DFT results

formation of H3Si–BF–OH from BF and H3Si–OH by insertion by HSE06 (PySCF) => E_bind of the complex 2.38 kJ/mol, ΔE‡_ins 16.69 kJ/mol, reaction energy ΔE -264.21 kJ/mol
insertion of SiHF into the H3Si–Cl bond by MP2 (PySCF) => E_bind of the complex 18.93 kJ/mol, ΔE‡_ins 11.93 kJ/mol
insertion of AlCl into the H3SiH2Si–Cl bond by OrbMol (a learned potential, on PBE0 structures) => E_bind of the complex 19.76 kJ/mol, ΔE‡_ins 51.64 kJ/mol, reaction energy ΔE -134.90 kJ/mol
insertion of Ga(PH2) into the H3Ge–Cl bond by ωB97M-V (Psi4) => E_bind of the complex 21.61 kJ/mol, ΔE‡_ins 45.25 kJ/mol, reaction energy ΔE -131.06 kJ/mol